Within r2SCAN+SOC, Bi₂La₄AsN₂ [C2/m] (remark: doubtful) is found to have an average DOS within approximately ±0.2 eV of the Fermi level of 0.238 states/eV per atom.
Within PBEsol+DMFT, In₂PdZr [Cmcm] is found to have a largest lasting magnetic moment of any d shell in the paramagnetic regime of 0.012 Bohr magnetons, a largest instantaneous d-electron local moment of 0.732 Bohr magnetons and an effective mass enhancement of 1.005.